First-principles data

Crystal	Symmetry	Case	Method	O vacancy migration barrier along the lowest-energy path (machine-learning potential) [eV]
monoclinic Li2 O4 Sc1 Y1	P2/c, monoclinic	ion: O, by: vacancy, directions: 1	a learned potential (on structures that it relaxed and DFT didn't)	1.40